{"formula": "film of MnPt (001) on AgCuS (010)", "xc": "r²SCAN+rVV10 with HSE06 band edges", "remark": "this method failed a lab check: a barrier's change between two metals on one substrate", "E_c − E_F at the interface [eV]": 0.38, "E_F − E_v at the interface [eV]": 0.75}
{"formula": "BLaO₃–4H-SiC interface", "xc": "r²SCAN with hybrid band edges", "remark": "a learned potential made the glass; this method failed a lab check: barrier for electrons", "conduction-edge offset (BLaO₃ minus 4H-SiC) [eV]": 1.475}
{"formula": "W (110) bonded to CaO (110)", "xc": "r²SCAN+rVV10 with HSE06 band edges", "E_c − E_F at the interface [eV]": 1.43}
{"formula": "NbAl₃/Si (001) Schottky junction", "xc": "r²SCAN with HSE06 band edges", "remark": "this method failed its lab check", "E_c − E_F at the interface [eV]": 0.34, "E_F − E_v at the interface [eV]": 0.78}
{"formula": "film of Ni₃C (101̄4) on InBr (010)", "xc": "r²SCAN+rVV10 with HSE06 band edges", "remark": "this method failed a lab check: a barrier's change between two metals on one substrate", "E_c − E_F at the interface [eV]": 0.68, "E_F − E_v at the interface [eV]": 0.62}
{"formula": "AuPb₃/SiGe (001) Schottky junction", "xc": "r²SCAN with HSE06 band edges", "remark": "this method failed its lab check", "E_c − E_F at the interface [eV]": 0.83, "E_F − E_v at the interface [eV]": 0.21}
{"formula": "MoSi₂/ZnSe (001) Schottky junction", "xc": "r²SCAN with HSE06 band edges", "remark": "this method failed a lab check: a barrier's change between two contacts on one III–V crystal; this method failed a lab check: a barrier's change between two nitrides or other such compounds on Si or Ge", "E_c − E_F at the interface [eV]": 1.30, "E_F − E_v at the interface [eV]": 0.99}
{"formula": "film of ScAl₃ (100) on monoclinic HfO₂ (111)", "xc": "r²SCAN+rVV10 with HSE06 band edges", "remark": "this method failed a lab check: a barrier's change between two metals on one substrate", "E_c − E_F at the interface [eV]": 1.28, "E_F − E_v at the interface [eV]": 4.39}
{"formula": "1T-TaSe₂/monolayer GeS", "xc": "r²SCAN+rVV10 with HSE06 band edges", "remark": "this method failed a lab check: a barrier's change between two contacts, against spectra", "E_c − E_F at the interface [eV]": 1.747, "E_F − E_v at the interface [eV]": 0.652}
{"formula": "film of PrCd (111) on SrIn₂P₂ (0001)", "xc": "r²SCAN+rVV10 with HSE06 band edges", "remark": "this method failed a lab check: a barrier's change between two metals on one substrate; 4f levels left out", "E_c − E_F at the interface [eV]": 0.80, "E_F − E_v at the interface [eV]": 0.20}
{"formula": "Nb (110) bonded to LaAlO₃ (112̄0)", "xc": "r²SCAN+rVV10 with HSE06 band edges", "E_c − E_F at the interface [eV]": 1.19}
{"formula": "film of NiSi (001) on Si₂CN₄ (100)", "xc": "r²SCAN+rVV10 with HSE06 band edges", "remark": "this method failed a lab check: a barrier's change between two metals on one substrate", "E_c − E_F at the interface [eV]": 3.14, "E_F − E_v at the interface [eV]": 2.63}